First-principles data

- InAlS2 (Cm): PBEsol mean atomic volume 23.4 Å^3/atom
- Zn₄MgSe₅ (I4/mmm, no. 139): PET-OMat-S (machine-learned potential) mean atomic volume 19.7 Å^3/atom